Calculated properties

Crystal; Space group; Method; Volume [Å³ per atom]
MgBeZn3Se5; Imm2; PBEsol; 22